{"compound": "Ir(cod)Cp adsorbed on Ir(111) precovered with 5.6 CO per nm²", "system": "1.61 nm² cell, cod: 1,5-cyclooctadiene", "method": "RPBE//rev-vdW-DF2", "remark": "the same calculation in rev-vdW-DF2 missed its lab check on clean surfaces", "formation energy (against Ir(cod)Cp(g)) [eV]": 0.95, "ΔE_ads relative to the clean surface (positive = weaker adsorption) [eV]": 0.45}
{"compound": "interstitial H near the interface of SiO2 on relaxed Si0.75Ge0.25(001)", "system": "d = 5.8 Å from interface 2 into a-SiO₂, bonding: 1 O (q = +1), 1 Si (q = -1)", "method": "hybrid DFT (HSE06)", "remark": "one site in one model; its depth differs with its charge; this method missed its lab check", "effective correlation energy U (negative for negative-U behavior), charge state 0 [eV]": -1.33}